crystal & case & functional & length of the shortest adsorbate-to-surface Cl-Ti bond [Å] \\
\hline
SnCl$_{4}$ adsorbate on a clean TiN(100) substrate & undissociated, 0.86 molecules/nm² & vdW-DF2 & 2.59 \\